DFT results

Task: estimate the r²SCAN result for Ni at the Co position in CoPPd in P4/nmm, No. 129 (1/8 substitution).
Answer: a-axis lattice constant 3.592 Å, cell parameter along the c axis 5.795 Å, mean distance between the dopant and its 4 nearest neighbours 2.240 Å and ΔV_atom/V_atom 0.346 %